Crystal  Symmetry  System  Theory  Remark  Result
GaMn  P2<sub>1</sub>3  P = 5 GPa  r2SCAN  -  density of states within about 0.2 eV of the Fermi energy 0.501 states/eV per atom; spin polarisation near the Fermi level -58.27 %; maximum spin magnetic moment on a single atom 3.282 Bohr magnetons
Li7P  Fm-3m  -  HSE06  -  density of states within about 0.2 eV of the Fermi energy 0.332 states/eV per atom
PtNiGa  P63/mmc  -  PBEsol  doubtful: the average over energy may be far from the value at the Fermi level itself, and can even change the other way  density of states within about 0.2 eV of the Fermi energy 0.409 states/eV per atom
CdPdY<sub>2</sub>  P4/mmm  -  LDA  -  density of states within about 0.2 eV of the Fermi energy 0.620 states/eV per atom; average Fermi velocity 4.641 10⁵ m/s
AuBa<sub>2</sub>In<sub>3</sub>  Cm  P = 2 GPa  LDA  -  density of states within about 0.2 eV of the Fermi energy 0.724 states/eV per atom
RbNaGa2Si2  P4mm  -  HSE06  doubtful  density of states within about 0.2 eV of the Fermi energy 0.075 states/eV per atom
FeCo3Ni2  P2/m  -  r2SCAN  -  density of states within about 0.2 eV of the Fermi energy 0.823 states/eV per atom; spin polarisation near the Fermi level -66.81 %; maximum spin magnetic moment on a single atom 2.921 Bohr magnetons
IrLa<sub>4</sub>Zn<sub>3</sub>  P4/mmm  -  HSE06  -  density of states within about 0.2 eV of the Fermi energy 0.574 states/eV per atom; G<sub>Hill</sub> 24.65 GPa; VRH-averaged elastic modulus E 64.88 GPa; elastic constant C<sub>11</sub> 98.51 GPa; elastic constant C<sub>12</sub> 40.24 GPa; elastic constant C<sub>13</sub> 41.26 GPa
AlLaPtSi<sub>2</sub>  I4mm  -  PBEsol  -  density of states within about 0.2 eV of the Fermi energy 0.363 states/eV per atom; G<sub>Hill</sub> 55.23 GPa; VRH-averaged elastic modulus E 143.2 GPa; elastic constant C<sub>11</sub> 180.7 GPa; elastic constant C<sub>12</sub> 72.39 GPa; elastic constant C<sub>13</sub> 88.12 GPa
TaNbV3  Cm  at 9 GPa  HSE06  -  density of states within about 0.2 eV of the Fermi energy 0.898 states/eV per atom
ZrTiCuIn  P4mm  -  LDA  -  density of states within about 0.2 eV of the Fermi energy 0.870 states/eV per atom
ε1-copper germanide  Pmmn  under biaxial strain of +3% in the (010) plane  SCAN  -  density of states within about 0.2 eV of the Fermi energy 0.271 states/eV per atom
Al<sub>2</sub>Ga<sub>2</sub>N<sub>3</sub>P  P3m1  under biaxial strain of -0.8% in the (0001) plane  r2SCAN  -  density of states within about 0.2 eV of the Fermi energy 0.043 states/eV per atom; energy difference ΔE with respect to the unstrained lattice 1.760 meV atom⁻¹; half-trace of the in-plane stress tensor (compression negative) -2.695 GPa
TiPtHg  P4/nmm  +1.2% shear strain between [100] and [001]  r2SCAN  -  density of states within about 0.2 eV of the Fermi energy 0.792 states/eV per atom; energy difference ΔE with respect to the unstrained lattice 0.253 meV atom⁻¹; shear stress 0.395 GPa
vanadium diboride  R-3m  at the lattice parameters of CrB<sub>2</sub>  vdW-DF-cx  -  density of states within about 0.2 eV of the Fermi energy 0.172 states/eV per atom
BIn<sub>4</sub>Sb<sub>5</sub>  R3m  -  PBEsol  -  density of states within about 0.2 eV of the Fermi energy 0.103 states/eV per atom